Crystal; Theory; Remark; Result
a-Si0.5B0.3K0.2O1.55; r²SCAN+rVV10; a learned potential made the glass; "harmonic heat capacity (100 K) 0.322 J/(g K); harmonic heat capacity (150 K) 0.461 J/(g K); harmonic heat capacity (200 K) 0.577 J/(g K); harmonic heat capacity (250 K) 0.677 J/(g K); harmonic heat capacity (300 K) 0.762 J/(g K); harmonic heat capacity (400 K) 0.896 J/(g K)"
a-Hf0.71Zr0.11Lu0.1Al0.08O1.91; r²SCAN+rVV10; a learned potential made the glass; "mean Born charge (Al) 2.93 e; mean Born charge (Hf) 4.96 e; mean Born charge (Lu) 3.83 e; mean Born charge (O) -2.45 e; mean Born charge (Zr) 5.03 e"
a-Ag0.2Si0.23S0.57; r²SCAN+rVV10; a learned potential made the glass; "mean Born charge (Ag) 1.04 e; mean Born charge (S) -1.48 e; mean Born charge (Si) 2.75 e"
a-Ge0.08Si0.34Se0.58; r²SCAN+rVV10; "a learned potential made the glass; this method failed its lab check; its conductivities tend to be low"; "Allen-Feldman thermal conductivity (100 K) 0.142 W/(m K); Allen-Feldman thermal conductivity (150 K) 0.156 W/(m K); Allen-Feldman thermal conductivity (200 K) 0.165 W/(m K); Allen-Feldman thermal conductivity (250 K) 0.170 W/(m K); Allen-Feldman thermal conductivity (400 K) 0.177 W/(m K); Allen-Feldman thermal conductivity (500 K) 0.179 W/(m K)"